DFT results

optB86b-vdW+SOC gives Sn3FeRe2 (Cmmm, No. 65) a DOS near E_F (about ±0.2 eV) of 0.717 states/eV per atom, a maximum spin magnetic moment on a single atom of 2.028 Bohr magnetons and a maximum magnitude of the site-projected orbital moment of 0.103 Bohr magnetons.

r2SCAN predicts that HfBC (P63/mmc) has a DOS near E_F (about ±0.2 eV) of 0.365 states/eV per atom, an isotropically averaged Drude plasma energy of 7.495 eV, an intraband plasma frequency ω_p (E ∥ ab) of 7.311 eV, a bare c-axis plasma frequency ω_p,c of 7.851 eV, a (ρλ)_avg over directions of 6.844 10⁻¹⁶ Ω m² and a product of resistivity and electron mean free path in the ab plane of 7.125 10⁻¹⁶ Ω m².

PBEsol+SOC predicts that TaVMg2N4 (P2/m, No. 10) has a DOS near E_F (about ±0.2 eV) of 0.360 states/eV per atom, a maximum spin magnetic moment on a single atom of 1.183 Bohr magnetons and a maximum magnitude of the site-projected orbital moment of 0.023 Bohr magnetons.

WC gives Sc2PBi (P63/mmc, No. 194) (at a pressure of 1.5 GPa) a DOS near E_F (about ±0.2 eV) of 0.529 states/eV per atom.

OFR2 predicts that MoTaS3Te (P3m1, No. 156) (+2% biaxial strain parallel to (0001), zero out-of-plane strain) has a DOS near E_F (about ±0.2 eV) of 0.320 states/eV per atom, a spin polarisation in the vicinity of the Fermi level of -4.86 % and a maximum spin magnetic moment on a single atom of 0.379 Bohr magnetons.

HSE06 gives L12-ordered NiPt3 (+4.5% [110]/[001] shear strain) a DOS near E_F (about ±0.2 eV) of 0.575 states/eV per atom, a spin polarisation in the vicinity of the Fermi level of 3.81 %, a maximum spin magnetic moment on a single atom of 1.497 Bohr magnetons and a shear stress of 4.745 GPa.

r2SCAN predicts that NiLaAs (I41md, No. 109) has a DOS near E_F (about ±0.2 eV) of 0.474 states/eV per atom.

LDA gives MoNaCl6 (R-3, No. 148) a DOS near E_F (about ±0.2 eV) of 0.635 states/eV per atom, a spin polarisation in the vicinity of the Fermi level of 87.65 % and a maximum spin magnetic moment on a single atom of 0.794 Bohr magnetons.

PBEsol gives Pt4HfYSi2 (P-6m2, No. 187) (keeping the YHfPt4Ga2 lattice) a DOS near E_F (about ±0.2 eV) of 0.187 states/eV per atom.

HISS predicts that Al3PtTi2 (R-3m, No. 166) (remark: doubtful: a missing or small moment may come from starting with too little spin, or none) has a DOS near E_F (about ±0.2 eV) of 0.466 states/eV per atom.

MS-B86bl predicts that V2Al3 (P4/m) (on the lattice of Ti2Al3) has a DOS near E_F (about ±0.2 eV) of 0.723 states/eV per atom.

HSE06 predicts that B3AlAsSb3 (R3m, No. 160) (keeping the B3AlPSb3 lattice) has a DOS near E_F (about ±0.2 eV) of 0.120 states/eV per atom.

SG4 predicts that AlNb3C2N2 (P3m1, No. 156) has a DOS near E_F (about ±0.2 eV) of 0.512 states/eV per atom.

r2SCAN gives Zr3SnO (Pm-3m) a DOS near E_F (about ±0.2 eV) of 1.349 states/eV per atom.

HSE06+D3(BJ) gives zirconium diselenide (ZrSe2) (R-3m, No. 166) (keeping the ZrS2 lattice) a DOS near E_F (about ±0.2 eV) of 0.053 states/eV per atom.

PBEsol predicts that Au4TiSc3 (P4/mmm, No. 123) has a DOS near E_F (about ±0.2 eV) of 0.891 states/eV per atom, a spin polarisation in the vicinity of the Fermi level of 8.28 %, a G_VRH of 39.40 GPa, a Young's modulus (Voigt–Reuss–Hill average) of 106.9 GPa, a C11 of 155.0 GPa and a C12 of 105.6 GPa.

MS0 gives SrAuCuSi2 (I-4m2) (-0.8% uniaxial strain along [001]) a DOS near E_F (about ±0.2 eV) of 0.300 states/eV per atom, a strain energy per atom of 0.571 meV/atom and a stress along the uniaxial loading direction (positive for tension) of -1.291 GPa.

SOGGA predicts that GaRhNb6 (Pm-3, No. 200) has a DOS near E_F (about ±0.2 eV) of 1.160 states/eV per atom.

r2SCAN predicts that Ag8W (I4/mmm, No. 139) has a DOS near E_F (about ±0.2 eV) of 0.448 states/eV per atom.

MS1 predicts that A15 SnV3 (Pm-3n, No. 223) (ε_biax = -0.5% in the (001) plane) has a DOS near E_F (about ±0.2 eV) of 1.380 states/eV per atom, a strain energy per atom of 1.060 meV/atom and an average in-plane stress (tensile positive) of -1.707 GPa.

HSE06 predicts that Ni2LaCaSi4 (Amm2, No. 38) has a DOS near E_F (about ±0.2 eV) of 0.312 states/eV per atom, a G_VRH of 64.02 GPa, a Young's modulus (Voigt–Reuss–Hill average) of 160.2 GPa, a Poisson's ratio (Voigt–Reuss–Hill average) of 0.251, a polycrystalline longitudinal elastic wave velocity v_l of 6.262 km/s and a transverse sound velocity v_t of the polycrystalline aggregate of 3.611 km/s.

r2SCAN gives Co2Ge2STe3 (R3m, No. 160) a DOS near E_F (about ±0.2 eV) of 0.520 states/eV per atom.

PBEsol predicts that HfPdAgSi2 (I-4m2) (on the lattice of HfPdCuSi2) has a DOS near E_F (about ±0.2 eV) of 0.277 states/eV per atom, an isotropically averaged Drude plasma energy of 4.797 eV, an intraband plasma frequency ω_p (E ∥ ab) of 4.676 eV, a bare c-axis plasma frequency ω_p,c of 5.031 eV, a (ρλ)_avg over directions of 14.15 10⁻¹⁶ Ω m² and a product of resistivity and electron mean free path in the ab plane of 14.88 10⁻¹⁶ Ω m².

vdW-DF3-opt2 gives Sn2Zn2SrBa (P-3m1, No. 164) a DOS near E_F (about ±0.2 eV) of 0.246 states/eV per atom.

r2SCAN predicts that AlHfSc2C (P4/mmm, No. 123) has a DOS near E_F (about ±0.2 eV) of 0.372 states/eV per atom, an isotropically averaged Drude plasma energy of 3.284 eV, an intraband plasma frequency ω_p (E ∥ ab) of 3.161 eV, a bare c-axis plasma frequency ω_p,c of 3.517 eV, a (ρλ)_avg over directions of 20.44 10⁻¹⁶ Ω m² and a product of resistivity and electron mean free path in the ab plane of 22.47 10⁻¹⁶ Ω m².

PBEsol predicts that Cu2CaGeSi (I4mm, No. 107) has a DOS near E_F (about ±0.2 eV) of 0.303 states/eV per atom, a G_VRH of 51.49 GPa, a Young's modulus (Voigt–Reuss–Hill average) of 130.9 GPa, a C11 of 176.0 GPa, a C12 of 28.51 GPa and a C13 of 70.66 GPa.

N12 gives NiAgYB2C (I-4m2, No. 119) a DOS near E_F (about ±0.2 eV) of 0.462 states/eV per atom.

r2SCAN predicts that LaCuO3 (R-3c) (-0.5% biaxial strain in the (10-10) plane) has a DOS near E_F (about ±0.2 eV) of 0.254 states/eV per atom, a strain energy per atom of 0.445 meV/atom and an average in-plane stress (tensile positive) of -1.300 GPa.

PBEsol gives MoTa3Si2C2 (P3m1, No. 156) (keeping the Ta3MoGa2C2 lattice) a DOS near E_F (about ±0.2 eV) of 0.526 states/eV per atom.

LAK predicts that Cu2NiCo (I-4m2, No. 119) has a DOS near E_F (about ±0.2 eV) of 0.916 states/eV per atom, a ⟨v_F⟩ of 2.858 10⁵ m/s, a spin polarisation in the vicinity of the Fermi level of -69.98 % and a maximum spin magnetic moment on a single atom of 2.015 Bohr magnetons.

r2SCAN predicts that BaPtCu (P-6m2) (on the lattice of BaPtZn) has a DOS near E_F (about ±0.2 eV) of 0.369 states/eV per atom, a ⟨v_F⟩ of 6.445 10⁵ m/s, an isotropically averaged Drude plasma energy of 3.939 eV, an intraband plasma frequency ω_p (E ∥ ab) of 4.463 eV, a bare c-axis plasma frequency ω_p,c of 2.593 eV and a (ρλ)_avg over directions of 20.71 10⁻¹⁶ Ω m².

HSE06 gives AlZn4 (Cmmm, No. 65) (keeping the Au4Al lattice) a DOS near E_F (about ±0.2 eV) of 0.281 states/eV per atom.